Task: estimate the LC-ωPBE-D3(BJ)/SMD//B3LYP-D4 with no outer waters result for the aqueous conversion of [Fe(C2H3O2)(H2O)5]²⁺ (octahedral, sextet, ligand bound by 1 carboxyl O) to [Fe(C2H3O2)(H2O)4]²⁺ (octahedral, sextet, ligand bound by 2 carboxyl O) (balanced by liquid water; ligand, in any protonation state: acetate) (remark: not checked against measurements).
Answer: change in standard Gibbs free energy at 25 °C 6.8 kJ mol⁻¹

Q: What does ωB97M-V/SMD//B3LYP-D4 with 12 explicit outer waters and a learned potential's vibrations give for the aqueous conversion of [Ce(C5H7O2)(OH)(H2O)5]⁺ (dodecahedral, doublet, ligand bound by 2 carbonyl O) to [Ce(C5H7O2)(OH)(H2O)4]⁺ (pentagonal bipyramidal, doublet, ligand bound by 2 carbonyl O) (balanced by liquid water; ligand, in any protonation state: acetylacetonate) (remark: not checked against measurements; unsure by about 10 kJ/mol)?
A: The change in standard Gibbs free energy at 25 °C is 5.0 kJ mol⁻¹.

Q: What does ωB97M-V/SMD//B3LYP-D4 with 12 explicit outer waters and a learned potential's vibrations give for the aqueous conversion of [Sc(OH)4(H2O)2]⁻ (octahedral, singlet) to [Sc(OH)4(H2O)]⁻ (trigonal bipyramidal, singlet) (balanced by liquid water) (remark: not checked against measurements; unsure by about 10 kJ/mol)?
A: The change in standard Gibbs free energy at 25 °C is 11.0 kJ mol⁻¹.

Q: What does ωB97M-V/SMD//B3LYP-D4 with no outer waters give for the aqueous conversion of [MoO2F2(OH)2]³⁻ (distorted octahedral, doublet) to [MoO3F2]³⁻ (trigonal bipyramidal, doublet) (balanced with H2O(l)) (remark: not checked against measurements)?
A: The change in standard Gibbs free energy at 25 °C is 24.6 kJ mol⁻¹.

Task: estimate the ωB97M-V/SMD//B3LYP-D4 with no outer waters result for the aqueous conversion of [Co(C3H2O4)2(H2O)2]²⁻ (octahedral, quartet, ligand bound by 4 carboxyl O) to [Co(C3H2O4)2(H2O)3]²⁻ (octahedral, quartet, ligand bound by 3 carboxyl O) (balanced by liquid water; ligand, in any protonation state: malonate) (remark: not checked against measurements).
Answer: change in standard Gibbs free energy at 25 °C 18.3 kJ mol⁻¹

Q: What does ωB97M-V/SMD//B3LYP-D4 with 12 explicit outer waters and a learned potential's vibrations give for the aqueous conversion of [Ru(NH3)(OH)4(H2O)] (octahedral, triplet) to [Ru(NH3)(OH)4] (trigonal bipyramidal, singlet) (balanced with H2O(l)) (remark: not checked against measurements; unsure by about 10 kJ/mol)?
A: The change in standard Gibbs free energy at 25 °C is 37.0 kJ mol⁻¹.

Q: What does LC-ωPBE-D3(BJ)/SMD//B3LYP-D4 with no outer waters give for the aqueous conversion of [Cr(H2O)6]²⁺ (octahedral, quintet) to [Cr(H2O)5]²⁺ (square pyramidal, quintet) (balanced with H2O(l)) (remark: not checked against measurements)?
A: The change in standard Gibbs free energy at 25 °C is -1.3 kJ mol⁻¹.

Task: estimate the r²SCAN-D4/SMD//B3LYP-D4 with no outer waters result for the aqueous conversion of [Ti(OH)3(H2O)3] (octahedral, doublet) to [Ti(OH)3(H2O)] (tetrahedral, doublet) (balanced with H2O(l)) (remark: not checked against measurements).
Answer: change in standard Gibbs free energy at 25 °C 19.1 kJ mol⁻¹

Q: What does r²SCAN-D4/SMD//B3LYP-D4 with no outer waters give for the [InCl(OH)(H2O)4]⁺(aq) → [InCl(OH)(H2O)3]⁺(aq) step (octahedral → TBP, both in the singlet state) (balanced with H2O(l)) (remark: not checked against measurements)?
A: The change in standard Gibbs free energy at 25 °C is 14.1 kJ mol⁻¹.

Task: estimate the ωB97M-V/SMD//B3LYP-D4 with 12 explicit outer waters and a learned potential's vibrations result for the aqueous conversion of [Zr(OH)(H2O)6]³⁺ (capped octahedral, singlet) to [Zr(OH)(H2O)7]³⁺ (dodecahedral, singlet) (balanced with H2O(l)) (remark: not checked against measurements; unsure by about 10 kJ/mol; a structure keeps a stray imaginary mode).
Answer: change in standard Gibbs free energy at 25 °C 31.0 kJ mol⁻¹

Q: What does ωB97M-V/SMD//B3LYP-D4 with no outer waters give for the aqueous conversion of [SnF3(H2O)3]⁺ (octahedral, singlet) to [SnF3(H2O)4]⁺ (pentagonal bipyramidal, singlet) (balanced with H2O(l)) (remark: not checked against measurements)?
A: The change in standard Gibbs free energy at 25 °C is 22.5 kJ mol⁻¹.

Task: estimate the PBE0-D3(BJ)/SMD//B3LYP-D4 with no outer waters result for the aqueous conversion of [Cu(C4H5NO4)(H2O)3] (octahedral, doublet, ligand bound by 1 amine N and 2 carboxyl O) to [Cu(C4H5NO4)(H2O)2] (square pyramidal, doublet, ligand bound by 1 amine N and 2 carboxyl O) (balanced by liquid water; ligand, in any protonation state: iminodiacetate) (remark: not checked against measurements).
Answer: change in standard Gibbs free energy at 25 °C -8.3 kJ mol⁻¹

Q: What does PBE0-D3(BJ)/SMD//B3LYP-D4 with no outer waters give for the aqueous conversion of [HfF(OH)2(H2O)4]⁺ (pentagonal bipyramidal, singlet) to [HfF(OH)2(H2O)5]⁺ (dodecahedral, singlet) (balanced by liquid water) (remark: not checked against measurements)?
A: The change in standard Gibbs free energy at 25 °C is 28.1 kJ mol⁻¹.

Task: estimate the r²SCAN-D4/SMD//B3LYP-D4 with no outer waters result for the aqueous conversion of [Cd(NH2OH)(OH)(H2O)4]⁺ (octahedral, singlet, ligand bound by 1 amine N, protonated at O on N) to [Cd(NH2OH)(OH)(H2O)3]⁺ (trigonal bipyramidal, singlet, ligand bound by 1 amine N, protonated at O on N) (balanced by liquid water; ligand, in any protonation state: hydroxylamine) (remark: not checked against measurements).
Answer: change in standard Gibbs free energy at 25 °C 8.3 kJ mol⁻¹

Task: estimate the ωB97M-V/SMD//B3LYP-D4 with no outer waters result for the aqueous conversion of [Ni(C6H4O2)(H2O)4] (octahedral, triplet, ligand bound by 2 phenolic O) to [Ni(C6H5O2)(OH)(H2O)4] (octahedral, triplet, ligand bound by 1 phenolic O, protonated at phenolic O) (balanced by liquid water; ligand, in any protonation state: catecholate) (remark: not checked against measurements; a structure keeps a stray imaginary mode).
Answer: change in standard Gibbs free energy at 25 °C 32.0 kJ mol⁻¹

Task: estimate the LC-ωPBE-D3(BJ)/SMD//B3LYP-D4 with no outer waters result for the aqueous conversion of [Cu(NO3)2(H2O)2]⁻ (tetrahedral, singlet, ligand bound by 2 O) to [Cu(NO3)2(H2O)]⁻ (T-shaped, singlet, ligand bound by 2 O) (balanced by liquid water; ligand, in any protonation state: nitrate) (remark: not checked against measurements).
Answer: change in standard Gibbs free energy at 25 °C -10.5 kJ mol⁻¹